DFT results

[one-shot HSE06 on r2SCAN+rVV10 orbitals and geometries] substrate-free SnO2 film (tetragonal rutile, P42/mnm) with (110) orientation and 6 layers of cations, bare 2×1 slab (remark: this method missed its lab check; the k-mesh can miss a band edge): IE from the bulk valence band edge (two-face mean) = 9.14 eV
[r2SCAN+rVV10] free-standing (100) slab of polar orthorhombic (Pca21) ZrO2 with 6 cation layers, polar axis c, unpassivated 1×2 cell, 1 Sn replacing Zr in a 51 Å² cell, dopants in the surface layer of cations (remark: not checked against measurements; the doped film is only metastable; the k-mesh can miss a band edge): dopant-side surface ionization potential = 7.48 eV, ionization energy (IE) on the side opposite the dopants = 7.58 eV, electron affinity (E_vac − E_C), near-dopant face = 4.07 eV, EA (far face) = 4.17 eV, computed electronic band gap (counting any surface states) = 3.41 eV
[r2SCAN+rVV10] substrate-free Hf0.5Zr0.5O2 film 6 cation layers thick, cut parallel to the (-111) plane of the monoclinic P21/c crystal, Hf and Zr on alternating planes, bare faces, 2 Nd_Hf + 1 V_O in each 44 Å² cell, dopants at the film centre (remark: not checked against measurements; the k-mesh can miss a band edge; 4f levels left out): IE (higher-E_vac face) = 6.80 eV, ionisation energy on the lower-vacuum-level side = 6.43 eV, E_EA on the high-vacuum-level side of the film = 3.31 eV, electron affinity E_ea of the termination with the lower vacuum energy = 2.93 eV, computed electronic band gap (counting any surface states) = 3.50 eV
[one-shot HSE06 on r2SCAN+rVV10 orbitals and geometries] a free-standing (110) film of 8 cation layers cut from polar orthorhombic (Pca21) HfO2, polar axis c, with 1 × (O added as a peroxide) on each face per 36 Å² cell (remark: not checked against measurements; the k-mesh can miss a band edge): mean ionization potential (IP) of the top and bottom surfaces = 7.20 eV, electron affinity referenced to the mean vacuum level of the two surfaces = 2.52 eV, computed electronic band gap (counting any surface states) = 4.67 eV